DFT results

formula, symmetry, system, method, remark, result
orthorhombic Sc6Zn5In, Cmmm, keeping the Sc6Zn5Al lattice, r²SCAN, -, "near-Fermi-level density of states (DOS, window half-width ≈ 0.4 eV) 0.690 states/eV per atom"
tetragonal Bi2RuFeO6, P4/mmm, -, OFR2, -, "near-Fermi-level density of states (DOS, window half-width ≈ 0.2 eV) 0.374 states/eV per atom; spin polarization around the Fermi energy -53.24 %; highest spin moment of any atom 3.614 μ_B"
orthorhombic Ti5Zn3, Cmmm, -, HISS+SOC, -, computed bandgap energy 0.00 eV
K2CAs2, I4/mmm, -, WC, -, computed bandgap energy 1.27 eV
tetragonal Mo2Al3, I4/mmm, -, RPA@r²SCAN, -, formation energy per atom -0.09 eV atom⁻¹
monoclinic Sc6AsP2Sb3, C2/m, -, HSE, -, "near-Fermi-level density of states (DOS, window half-width ≈ 0.4 eV) 0.145 states/eV per atom"
rhombohedral ordered Sc2Se1.5Te1.5, R-3m, "under biaxial strain of +1.5% in the (0001) plane, other dimensions fixed", r²SCAN+D3(BJ), -, directional harmonic mean hole mass ⟨1/mh*⟩⁻¹ 0.350 mₑ; E_strain 3.932 meV atom⁻¹; mean in-plane stress σ∥ (positive = tensile) 1.624 GPa
TeSe3O, P1, at 4 GPa, GGA-PBEsol, -, cell volume per atom 20.9 Å³ per atom
NiAl3, Pmmm, "+1.6% biaxial strain in the (001) plane, other dimensions held", GGA-PBEsol, -, lowest zone-center optical phonon frequency (negative if imaginary) 121.4 cm-1
rhombohedral BaCaBiBr, R-3m, -, HSE, doubtful, me* 0.21 mₑ
cubic Bi12HfO20, I23, +3.6% (001) biaxial strain, TPSS, -, directional harmonic mean hole mass ⟨1/mh*⟩⁻¹ 1.363 mₑ
AgAlSiS4, C2, -, r²SCAN, -, formation energy per atom -0.80 eV atom⁻¹